When VTiSi4 (Amm2) is calculated with PET-OMat-S (machine-learned potential), the enthalpy of formation is -0.43 eV per atom.

When CsSrFe4As4 (C2/m) is calculated with DFT (PBEsol), the enthalpy of formation is -0.39 eV per atom.

When WTaSe<sub>2</sub>Te<sub>2</sub> (P-6m2, #187) is calculated with rev-vdW-DF2, the enthalpy of formation is -0.43 eV per atom.

We ran PET-OMAD-S (machine-learned potential) on Ga<sub>7</sub>AlP<sub>8</sub> (P3m1, #156) and found that its enthalpy of formation is -0.42 eV per atom.

We ran DFT-LDA on cubic spinel ZnGa<sub>2</sub>O<sub>4</sub> (remark: doubtful: it includes the strain energy of another functional's geometry) and found that its enthalpy of formation is -2.05 eV per atom.

When Sb<sub>2</sub>Te<sub>2</sub>ClI (P3m1, #156) is calculated with PET-OMAD-S+D3(BJ) (machine-learned potential), the enthalpy of formation is -0.43 eV per atom.

When NaCu<sub>3</sub>S<sub>2</sub> (C2/m, #12) is calculated with DFT (PBE) (remark: doubtful: it includes the strain energy of another functional's geometry), the enthalpy of formation is -0.40 eV per atom.

We ran PBE+U on NaNbV2O8 (Pmmn) and found that its enthalpy of formation is -2.53 eV per atom.